Computed values

With ωB97X-D3(BJ), we obtain for the gas-phase protolysis NiHCl + H2 → NiH2 + HCl a H–Cl internuclear separation for the new bond in the second-listed product of 1.28 Å and a H-Cl Mayer BO (bond formed, product 2) of 0.99.
Calculations on the TS of the protolysis SiHCl3(g) + CH3CH2OH(g) → SiHCl2OCH2CH3(g) + HCl(g) (singlet-state reaction) with ωB97X-D3(BJ) yield a H-Cl distance (forming bond) of 1.72 Å and a Mayer bond order between the bond-forming H and Cl atoms of 0.38.
With ωB97X-D3(BJ), we obtain for the reactant complex of the gas-phase protolysis GeCl(OH)3 + H2O → Ge(OH)4 + HCl (singlet) a r_H–Cl (bond formed during the reaction) of 4.23 Å and a MBO of the H–Cl bond that forms in the reaction of 0.00.